Calculated properties

Compound; Symmetry; System; Functional; Remark; Barrier to long-range 3D migration [eV]; Dissolution energy of Ag at the rate-limiting saddle point (reference: bulk silver) [eV]
niobium disilicide (NbSi2); P6222, hexagonal; Ag(i) diffusion; optB86b-vdW on r2SCAN geometries; not checked against measurements; 0.73; 5.47